DFT results

According to r2SCAN meta-GGA, tetragonal Ag$_2$MgZn (P4/mmm) has a density ρ of 7.59 g/cm³, an energy above the convex hull of competing phases of 11 meV/atom, an E$_{coh}$ of 2.36 eV atom⁻¹ and a N(E$_F$) of 0.26 per eV per atom. At the r2SCAN+rVV10 level, NaAcS2 (I41/amd) shows a density ρ of 4.79 g/cm³, an energy above the convex hull of competing phases of -12 meV/atom and an E$_{coh}$ of 4.89 eV atom⁻¹. According to r2SCAN+rVV10, orthorhombic lutetium tritelluride (Cmcm) has a density ρ of 7.96 g/cm³, an energy above the convex hull of competing phases of 30 meV/atom, an E$_{coh}$ of 3.96 eV atom⁻¹ and a N(E$_F$) of 0.20 per eV per atom. According to r2SCAN meta-GGA, orthorhombic CaF$_6$Pb$_2$ (Immm) has a density ρ of 6.56 g/cm³, an energy above the convex hull of competing phases of 14 meV/atom and an E$_{coh}$ of 4.55 eV atom⁻¹. At the r2SCAN meta-GGA level, tetragonal Ag$_4$Lu (I4/m) shows a density ρ of 10.82 g/cm³, an energy above the convex hull of competing phases of -15 meV/atom, an E$_{coh}$ of 3.36 eV atom⁻¹ and a N(E$_F$) of 0.32 per eV per atom. At the r2SCAN meta-GGA level, beta-lead monoxide (Pbcm) shows a density ρ of 9.04 g/cm³, an energy above the convex hull of competing phases of 11 meV/atom and an E$_{coh}$ of 4.07 eV atom⁻¹. Measurements on PbO (Pbcm) find a density of 9.63 g/cm³ (massicot) and a cohesive energy of 3.4134 eV per atom (yellow, 0 K). At the r2SCAN meta-GGA level, orthorhombic beryllium aluminum oxide (Pnma) shows a density ρ of 3.71 g/cm³, an energy above the convex hull of competing phases of -16 meV/atom and an E$_{coh}$ of 6.42 eV atom⁻¹. Experiment gives it a density of 3.76 g/cm³ (orthorhombic, theoretical density). At the r2SCAN+rVV10 level, tetragonal AcSTe$_3$ (P4/nmm) shows a density ρ of 6.82 g/cm³, an energy above the convex hull of competing phases of 36 meV/atom, an E$_{coh}$ of 4.07 eV atom⁻¹ and a N(E$_F$) of 0.30 per eV per atom. According to GGA-PBEsol, rhombohedral B$_2$O$_6$TaTl (R$\bar{3}$) has a density ρ of 6.38 g/cm³. According to r2SCAN meta-GGA, hexagonal Sn$_4$U$_2$Zr$_3$ (P6$_3$/mcm) has a density ρ of 9.59 g/cm³, an energy above the convex hull of competing phases of 25 meV/atom, an E$_{coh}$ of 5.01 eV atom⁻¹ and a N(E$_F$) of 0.87 per eV per atom. According to r2SCAN+rVV10, orthorhombic AgCrO$_4$Rb (Cmcm) has a density ρ of 4.63 g/cm³, an energy above the convex hull of competing phases of 38 meV/atom and an E$_{coh}$ of 4.39 eV atom⁻¹. According to r2SCAN meta-GGA, orthorhombic lithium calcium silicate (Pmn2$_1$) has a density ρ of 2.85 g/cm³, an energy above the convex hull of competing phases of 10 meV/atom and an E$_{coh}$ of 5.56 eV atom⁻¹.